Calculated properties

Cs2NaScH6 (Fm-3m)
functional: DFT-r2SCAN
computed least direct gap: 3.33 eV